Calculated properties

1. Nb₃Rh₇ intermetallic (C2/m), (1 0 0)-oriented surface, 6.9 Å thin film: OFR2 (remark: doubtful: it includes the strain energy of another functional's geometry) surface formation energy 2.52 J m-2
2. titanium cobalt germanide (Ti₂CoGe) (Pmc2₁): r²SCAN electronic density of states near the Fermi level (within about 0.4 eV) 0.824 states/eV per atom
3. WGa4 (Im-3m), Hf substituting for W, 1 in 5: HSE calculated energy of the lowest unoccupied state relative to the highest occupied state 0.000 eV
4. AlIn₆PSb₆ (P1), neutral aluminum antisite on the antimony site (Al_{Sb}) (site 4 of 6), 28-atom supercell, referenced to the pure elements: r²SCAN+D3(BJ) (remark: doubtful) E_form 2.18 eV